Calculated properties

## Si₂H₆* dissociation to SiH₃SiH₂* + H* over Si-precovered, Si-terminated Mo₃Si(110) (8.9 adatoms/nm²), in-plane cell area 1.35 nm²
rev-vdW-DF2 results
d(Si–H) at the transition state for the bond being cleaved: 1.77 angstrom
imaginary frequency of the transition state (magnitude, rigid slab): 400 1/cm
q_Bader(ads) at the TS: -0.25 e
ZPE difference between transition state and initial state: -0.08 eV

## the reaction SiHCl3* → SiCl3* + H* on Ru/Si-terminated CsCl-type RuSi(110) precovered with 16.5 Ru per nm², 0.97 nm² cell
rev-vdW-DF2 results
remark: the program warned about an electronic state; the saddle is mainly another motion than the bond's breaking
d(Si–H) at the transition state for the bond being cleaved: 1.48 angstrom
imaginary frequency of the transition state (magnitude, rigid slab): 28 1/cm
q_Bader(ads) at the TS: -0.01 e
ZPE difference between transition state and initial state: -0.01 eV